{"compound": "Co₅PtNi₂", "space_group": "#139", "method": "EAM (force field)", "second-order elastic constant C44 [GPa]": 99.79, "Poisson's ratio (Voigt–Reuss–Hill average)": 0.346, "longitudinal sound speed in the polycrystalline material [km/s]": 4.913, "aggregate shear-wave velocity VS [km/s]": 2.383, "ΘD (elastic) [K]": 354.2}